Computed values

At the harmonic transition-state theory on optB88-vdW//rev-vdW-DF2 level, the reaction Ni(tmeda)Cl2* → Ni(tmeda)Cl* + Cl* on Al/Ni-terminated NiAl(110) precovered with 3.0 CH3CH(CH2)CH3 per nm² (1.64 nm² cell, tmeda: tetramethylethylenediamine) (remark: the same calculation in rev-vdW-DF2 missed its lab check on clean surfaces' barriers; the barrier may be far too high, as the path may not begin at the reactant's lowest pose; any barrier to entering the layer is left out; may be too fast, as any rise to the separated fragments isn't counted) shows a log10 of the reaction probability per collision from the gas (300 °C, if the layer doesn't block it) of 0.0.
At the transition-state theory with Eckart tunneling on ωB97M-V//ωB97X-D3(BJ) level, the gas-phase protolysis SiHClI2 + HI → SiHI3 + HCl (remark: this method missed its lab check on rates) shows a log10 of the reaction probability per collision (100 °C, high-pressure limit) of -27.8, a log10 of the reaction probability per collision (200 °C, high-pressure limit) of -22.8, a log10 of the reaction probability per collision (300 °C, high-pressure limit) of -19.5 and a log10 of the reaction probability per collision (400 °C, high-pressure limit) of -17.1.
At the rev-vdW-DF2 level, Al₁/h-BN monolayer (single adatom) (remark: the same calculation in r2SCAN+rVV10 missed its lab check on metal adatoms) shows an adsorption energy from the free atom (negative if bound) of -0.323 eV.
According to transition-state theory on r2SCAN+rVV10, one He atom in boron-doped amorphous silica (4 B per 15 Si, Si30B8O72 supercell) (at one cell's bottleneck, in a ring of 6 Si, 2 B and 8 O atoms, centred 2.07 Å from the nearest atom of the undisturbed glass, closest contact He to O 2.26 Å) (remark: not checked against measurements; the glass is a bond-switching model; uncertain by an order of magnitude or more; a real film may be far more permeable) has a log10 of the permeability in mol/(m s Pa) (that cell's, dilute gas, 25 °C) of -18.0, a log10 of the permeability in mol/(m s Pa) (that cell's, dilute gas, 200 °C) of -16.2, a log10 of the permeability in mol/(m s Pa) (that cell's, dilute gas, 400 °C) of -15.2 and a log10 of the permeability in mol/(m s Pa) (that cell's, dilute gas, 900 °C) of -14.2.
According to rev-vdW-DF2 with HSE06 band edges, barium incorporated on the aluminum sublattice (Ba(Al)) in YAl3N4 [Cm] (ordered compound, not a random alloy, Wyckoff site 2a, 4 × N at d_avg = 1.96 Å, Δμ_i = 0 for every element i (relative to the pure element)) (remark: not converged with the cell's size; not checked against measurements) has a formation energy with Fermi level in mid gap of 2.79 eV and a most stable charge with Fermi level in mid gap of -1 e.
At the dielectric-dependent r2SCAN hybrid on r2SCAN geometries level, Na on Cd's site at the Cd core of the 30° Shockley partial in CdTe [F-43m] (Burgers vector 1/6⟨112⟩, line along ⟨110⟩, glide plane (111), core structure: glide set, unreconstructed, one defect per 18.5 Å of line) (remark: the same calculation in r2SCAN missed its lab check in Si; includes the potential of a charged line, which depends on the cell) shows a binding energy to the dislocation (positive if they attract, charge -1) of 0.67 eV.
At the LAK + defect scattering theory level, a pair made of an interstitial oxygen atom and an aluminum vacancy (O(i)–V(Al)) in Al5W [P6_322] (V_Al on Wyckoff 6g) (remark: not checked against measurements; only the initial slope, as a whole at.% may add far less) shows a residual resistivity in the dilute limit (averaged over directions) of 19.7 μΩ cm per at.%.
According to LAK on r2SCAN geometries, an O atom (bonded to 2 In, 1 Ga and 1 Zn; 2.96 Å from the defect) at interstitial H (charge +1; as a hydroxyl; nearest metals In at 2.5 Å, In at 2.5 Å, In at 2.7 Å, Zn at 3.0 Å and In at 3.3 Å) in a-InGaZnO (In:Ga:Zn = 2:1:2) (remark: such values missed their lab check; a learned potential made the glass) has a quadrupole coupling C_Q of ¹⁷O of 3.39 MHz.
According to r2SCAN+rVV10, the rearranged F,NH-containing a-Si3N4 surface after adsorption of 0.9 HF molecules per nm² (in-plane supercell area: 1.16 nm2) (remark: a rebuilt layer, which a real surface needn't reach; one patch of a glass that a learned potential made) has a mean Bader charge (added F bonded to 1 Si) of -0.90 e and a mean F-Si bond length (added F bonded to 1 Si) of 1.572 Å.
According to r2SCAN molecular dynamics, the recoil ejection of Ta from the surface of pristine (100) facet of TaC (Ta sitting 0.18 Å below the top atom, 5-fold coordinated to substrate C, kicked straight out along the normal, lateral cell area 0.79 nm², 0 K) (remark: not checked against measurements) has a threshold recoil energy of 14.3 eV and a ratio of the threshold recoil energy to the frozen-atom removal energy of 1.11.
According to dielectric-dependent r2SCAN hybrid on r2SCAN geometries, interstitial Be at the Sb core of the 90° Shockley partial in GaSb [F-43m] (Burgers vector 1/6⟨112⟩, line along ⟨110⟩, glide plane (111), core structure: glide set, with the double-period reconstruction, one defect per 17.3 Å of line) (remark: the same calculation in r2SCAN missed its lab check in Si; the core shifts or is rebuilt, so it depends on the defects' spacing; includes the potential of a charged line, which depends on the cell; an electronic state is unsure) has a binding energy to the dislocation (positive if they attract, Fermi level at mid-gap, charge -2 at the core and 0 in the bulk) of 1.41 eV.
According to LAK on r2SCAN geometries, a Ga atom (bonded to 5 O; 3.10 Å from the defect) at an O vacancy holding two H (charge 0; as two H on metals; the missing O was bonded to 1 In, 1 Ga and 1 Zn; nearest metals Ga at 1.8 Å, Zn at 1.9 Å, In at 2.2 Å, Ga at 3.2 Å and Ga at 3.5 Å) in a-InGaZnO (In:Ga:Zn = 3:2:1) (remark: such values missed their lab check; a learned potential made the glass; the sign means little, as η is near 1) has a quadrupole coupling C_Q of ⁷¹Ga of 25.0 MHz.